DFT results

r²SCAN+rVV10 with HSE06 band edges predicts that a tetragonal ZrO2(001)/Ag2BaSnS4(001) heterostructure has a hole barrier from ZrO2 into Ag2BaSnS4 of -3.23 eV and an electron barrier from Ag2BaSnS4 into ZrO2 of 1.14 eV.
r²SCAN+rVV10 with HSE06 band edges gives a SrS(100)/ThS2(001) heterostructure, lattice match 2 a hole barrier from SrS into ThS2 of -0.970 eV and an electron barrier from ThS2 into SrS of 0.798 eV.
r²SCAN+rVV10 with HSE06 band edges gives a PbClF(001)/Ge(100) heterostructure, lattice match 3 a hole barrier from PbClF into Ge of -3.48 eV and an electron barrier from Ge into PbClF of 0.138 eV.
r²SCAN+rVV10 with HSE06 band edges predicts that an ε-GaSe(0001)/ZrMo2O8(20-1) heterostructure has a hole barrier from GaSe into ZrMo2O8 of 3.77 eV and an electron barrier from ZrMo2O8 into GaSe of 1.23 eV.
r²SCAN+rVV10 with HSE06 band edges gives Pm-3m K3OI(100) on P-43m Cu3TaS4(100) a hole barrier from K3OI into Cu3TaS4 of 1.08 eV and an electron barrier from Cu3TaS4 into K3OI of 0.591 eV.
r²SCAN+rVV10 with HSE06 band edges gives a CsHgF3(110)/CuInSe2(110) heterostructure a hole barrier from CsHgF3 into CuInSe2 of -1.64 eV and an electron barrier from CuInSe2 into CsHgF3 of -0.0553 eV.
r²SCAN+rVV10 with HSE06 band edges gives an YTaO4(001)/monoclinic HfZrO4(10-2) [ferroelectric hafnia (210)] heterostructure a hole barrier from YTaO4 into HfZrO4 of -0.466 eV and an electron barrier from HfZrO4 into YTaO4 of -0.553 eV.
r²SCAN+rVV10 with HSE06 band edges gives a SrF2(111)/tetragonal ZrO2(101) heterostructure a hole barrier from SrF2 into ZrO2 of -2.36 eV and an electron barrier from ZrO2 into SrF2 of 1.02 eV.